BAlPSb [R3m, no. 160] by MN15-L => hole mass (harmonic mean over directions) 0.258 m_e
KAlSnO4 [I-4, no. 82] by GGA-PBEsol (remark: doubtful) => hole mass (harmonic mean over directions) 4.471 m_e
Al2Ga2SiO8 [C2/m] by N12 => hole mass (harmonic mean over directions) 3.897 m_e
Pb4CdTe2Se3 [Cm] by GGA-PBEsol (remark: doubtful: the gap is so narrow that the bands may be inverted) => hole mass (harmonic mean over directions) 0.348 m_e
GaAlB3N5 [R3m, no. 160] by r2SCAN+D4 => hole mass (harmonic mean over directions) 0.949 m_e
TlPbFCl2 [P21/m, no. 11] by r2SCAN+rVV10 (remark: doubtful) => hole mass (harmonic mean over directions) 1.010 m_e
CaTl2O2 [R-3m] by rev-vdW-DF2 (remark: doubtful) => hole mass (harmonic mean over directions) 0.704 m_e
Y2W2Se9 [P-1] by r²SCAN => hole mass (harmonic mean over directions) 0.970 m_e
Ba2HFCl2 [P-4m2, no. 115] by AM05 (remark: doubtful) => hole mass (harmonic mean over directions) 3.475 m_e
ordered In0.75Ga0.25P0.5Sb0.5 [C2, no. 5] by r²SCAN => hole mass (harmonic mean over directions) 0.093 m_e, highest zone-centre vibration of the computed cell 330.9 cm⁻¹, energy of mixing from In2PSb and Ga2PSb in the I-42d structure 8.563 meV/atom
Cd4Zn2Se5Te [Cm, no. 8] by r²SCAN => hole mass (harmonic mean over directions) 0.281 m_e
CsScS2 [R-3m, no. 166] by r²SCAN => hole mass (harmonic mean over directions) 0.540 m_e
BaSe2O6 [R3] by optB86b-vdW (remark: doubtful) => hole mass (harmonic mean over directions) 1.984 m_e
ordered Na2CdSTe0.5Se0.5 [Cm, no. 8] by rSCAN => hole mass (harmonic mean over directions) 0.569 m_e
Ta2AsPO10 [P-4m2, no. 115] by LDA => hole mass (harmonic mean over directions) 2.023 m_e
ordered Ba0.8Sr0.2O [I4/m, no. 87] by r²SCAN => hole mass (harmonic mean over directions) 0.998 m_e
ordered CuBr0.5I0.5 [P42cm, no. 101] by rVV10 => hole mass (harmonic mean over directions) 0.796 m_e
CaZn3W4O16 [P2, no. 3] by GGA-PBEsol (remark: doubtful: two programs disagree under PBEsol) => hole mass (harmonic mean over directions) 2.619 m_e
silver iodate [R3m, no. 160] by LDA => hole mass (harmonic mean over directions) 1.143 m_e
Cs2SnBrI3 [Immm, no. 71] by r²SCAN => hole mass (harmonic mean over directions) 0.144 m_e
CaZnO2 [Pnma] by PBEsol+D3(BJ) (remark: doubtful) => hole mass (harmonic mean over directions) 1.338 m_e
KAlS2 [P-4m2, no. 115] by GGA-PBEsol (remark: doubtful) => hole mass (harmonic mean over directions) 1.490 m_e
AgRbK2OI2 [I4mm, no. 107] by r2SCAN+D3(BJ) (remark: doubtful) => hole mass (harmonic mean over directions) 2.683 m_e
CaCdHf2O6 [Imm2] by GGA-PBEsol (remark: doubtful) => hole mass (harmonic mean over directions) 0.956 m_e